At the PBEsol level, Sc diffusion in bulk Rh (remark: the same calculation in r2SCAN missed its lab check) shows a migration energy of the substitutional scandium–rhodium vacancy complex of 1.93 eV.